When the reaction Ru(cymene)(chd) → C16H21Ru* + H* (by C-H scission, and then H2O leaves to the gas, taking the surface's OH with it; Ru(cymene)(chd) = (1,3-cyclohexadiene)(p-cymene)ruthenium) on wurtzite-structure (B4) CoO(0001) with 5.7 bridging OH per nm², standing in for the native oxide of cobalt (1.40 nm² surface unit cell, gas-phase pressure of 10 Pa) is calculated with transition-state theory on optB88-vdW//r²SCAN+rVV10 (remark: r2SCAN+rVV10 missed its lab check on sticking probabilities; a lower path may exist; an upper limit; this method nearly closes the oxide's gap; with estimated vibrations), the log10 of the net rate per site in s⁻¹, ignoring competing reactions (150 °C) is -3.1, the log10 of the net rate per site in s⁻¹, ignoring competing reactions (250 °C) is -2.8, the log10 of the net rate per site in s⁻¹, ignoring competing reactions (350 °C) is -2.7 and the log10 of the net rate per site in s⁻¹, ignoring competing reactions (450 °C) is -2.7.